Simulation summary

* polar orthorhombic HfO$_{2}$ (Pca2$_{1}$), interstitial nickel atom: r²SCAN (remark: a lower state may be missing) local magnetic moment on the Ni atom in charge state +3, within its PAW sphere 0.79 μB, local magnetic moment on the Ni atom in charge state +2, within its PAW sphere 1.50 μB, local magnetic moment on the Ni atom in charge state +1, within its PAW sphere 0.86 μB